PBEsol run on CoNiTa4 (space group P4/mmm), periodic 1/1 multilayer finished: net magnetic moment μ = 0.17 μB per atom
LDA run on MnSTe (space group P2/m) finished: net magnetic moment μ = 0.87 μB per atom